{"compound": "Ca3Pd2Ga3Ge(10-10)", "space_group": "P-62m, no. 189", "system": "18.8 Å thick film", "method": "DFT (PBEsol)", "surface energy [J/m2]": 1.0}
{"compound": "BaPtNiAl5(100)", "space_group": "Imm2, no. 44", "system": "10.3 Å thick film", "method": "DFT (PBEsol)", "surface energy [J/m2]": 1.4}
{"compound": "LaPdAuSn2(100)", "space_group": "P4/nmm, no. 129", "system": "6.9 Å thick film", "method": "r2SCAN meta-GGA", "surface energy [J/m2]": 1.0}
{"compound": "MgY6Ru5(001)", "space_group": "Immm, no. 71", "system": "21.6 Å thick film", "method": "HSE06 hybrid DFT", "remark": "doubtful: it includes the strain energy of another functional's geometry", "surface energy [J/m2]": 1.7}
{"compound": "PdNiSb(110)", "space_group": "F-43m, no. 216", "system": "4.1 Å thick film", "method": "r2SCAN meta-GGA", "surface energy [J/m2]": 1.2}
{"compound": "CuCdAlS3(010)", "space_group": "Cm, no. 8", "system": "3.8 Å thick film", "method": "HISS", "remark": "doubtful: it includes the strain energy of another functional's geometry", "surface energy [J/m2]": 0.4}
{"compound": "CaPd2Sn(10-10)", "space_group": "P6_3/mmc, no. 194", "system": "3.9 Å thick film", "method": "r2SCAN+D3(BJ)-ATM", "surface energy [J/m2]": 1.4}
{"compound": "Pd5Ni(10-10)", "space_group": "R32, no. 155", "system": "8.1 Å thick film", "method": "DFT (PBEsol)", "surface energy [J/m2]": 2.0}